First-principles data

r2SCAN+rVV10 gives the reaction Hf* + 4 F* + Zn(C2H5)2(g) → Hf vacancy + HfF3(C2H5)(g) + ZnF(C2H5)(g) at a top Hf atom (originally bonded to 6 F) on (100) surface of HfF4 (simulation cell with a 1.52 nm² cross-section parallel to the surface) (remark: this method missed its lab check on which materials etch) an overall ΔE per removed atom of 4.68 eV. RPBE//r2SCAN+rVV10 gives the reaction In* + 3 F* + C2H6(g) → In vacancy + InF2(C2H5)(g) + HF(g) at a top In atom (originally bonded to 3 O and 3 F) on fluorinated bixbyite In2O3(111), with 3.4 F per nm² (1.78 nm² cell) (remark: r2SCAN+rVV10 missed its lab check on which materials etch) an overall ΔE per removed atom of 4.32 eV. rev-vdW-DF2//r2SCAN+rVV10 predicts that the reaction Cd* + 2 F* + SiCl4(g) → Cd vacancy + CdFCl(g) + SiFCl3(g) at a top Cd atom (originally bonded to 7 F) on (111) surface of CdF2 (simulation cell with a 1.50 nm² cross-section parallel to the surface) (remark: r2SCAN+rVV10 missed its lab check on which materials etch) has an overall ΔE per removed atom of 2.51 eV. RPBE//r2SCAN+rVV10 predicts that the etch reaction MgF2(s) + NH3(g) → MgF2(NH3)(g) of bulk crystalline MgF2 (P42/mnm) (remark: only r2SCAN+rVV10 has a lab check's verdict) has an overall ΔE per removed atom of 2.00 eV. RPBE//r2SCAN+rVV10 predicts that the reaction Sn* + 4 F* + 3 Hacac(g) → Sn vacancy + SnF(acac)3(g) + 3 HF(g) at a top Sn atom (originally bonded to 6 F) on (001) surface of SnF4 (simulation cell with a 1.65 nm² cross-section parallel to the surface) (remark: r2SCAN+rVV10 missed its lab check on which materials etch) has an overall ΔE per removed atom of 2.32 eV. RPBE//r2SCAN+rVV10 predicts that the reaction Rh* + 2 HCl(g) + PMe3(g) → RhCl2(PMe3)(g) + H2(g) at the added Rh atom (originally bonded to 3 Rh) on Rh(111) with an adatom (1.55 nm² cell) (remark: not checked against measurements; its electronic state is in doubt; r2SCAN+rVV10's magnetism here may be an artefact) has an overall ΔE per removed atom of -1.25 eV. HSE06-D3(BJ)//r2SCAN+rVV10 gives the reaction Zr* + 4 F* + 4 Hhfac(g) → Zr vacancy + Zr(hfac)4(g) + 4 HF(g) at a top Zr atom (originally bonded to 6 F) on (100) crystal plane of beta-phase ZrF4, as a surface (simulation cell with a 1.54 nm² cross-section parallel to the surface) (remark: r2SCAN+rVV10 missed its lab check on which materials etch) an overall ΔE per removed atom of 2.69 eV. rev-vdW-DF2//r2SCAN+rVV10 predicts that the reaction Zn* + 2 F* + Hacac(g) → Zn vacancy + ZnF(acac)(g) + HF(g) at a top Zn atom (originally bonded to 4 F and 1 O) on F-terminated wurtzite ZnO(10-10) with 11.9 F/nm² (simulation cell with a 1.34 nm² cross-section parallel to the surface) (remark: r2SCAN+rVV10 missed its lab check on which materials etch; the surface is metastable, as it has a lower form) has an overall ΔE per removed atom of 1.83 eV.